the N2 interstitial in amorphous In-Ga oxide with a cation ratio of In:Ga = 3:1 was studied in HSE (remark: a learned potential made the glass; not checked against measurements; a lower hop is often missed; one hop doesn't show how mobile it is), where its site-to-site standard deviation of the lowest activation energy for a single N2 hop (sites beside voids, charge 0) equals 1.01 eV.